Simulation summary

- Al2B3N3As2 in R3m: rev-vdW-DF2 formation enthalpy -0.3 eV/atom
- Sn2Be2P3As in C2: r²SCAN formation enthalpy -0.3 eV/atom
- Sn4CdZnO6 in Pm: PBEsol formation enthalpy -1.2 eV/atom
- Al3Ni2Mn in P4/mmm: WC (remark: doubtful: it includes the strain energy of another functional's geometry) formation enthalpy -0.5 eV/atom
- ZnHgMgSe3 in Imm2: PBEsol formation enthalpy -0.7 eV/atom
- NiPt12Re3 in P4/mmm: r²SCAN+rVV10 (remark: doubtful: it includes the strain energy of another functional's geometry) formation enthalpy 0.0 eV/atom
- Ag2AuGa4 in C2/m: PET-OMat-S (machine-learned potential) formation enthalpy -0.1 eV/atom
- In2PdRh in Fm-3m: PET-OMat-S (machine-learned potential) formation enthalpy -0.4 eV/atom
- Co2Lu2LaB2O3 in I4/mmm: SOGGA formation enthalpy -1.8 eV/atom
- Sn4Se5Te3 in P3m1: r²SCAN+D3(BJ) formation enthalpy -0.1 eV/atom
- Cd7S2Se2Te3 in R-3m: MACE-MPA-0 (machine-learned potential) formation enthalpy -0.4 eV/atom
- Cu5Ni in P-3m1: RPA@PBEsol (remark: doubtful: it includes the strain energy of another functional's geometry) formation enthalpy 0.0 eV/atom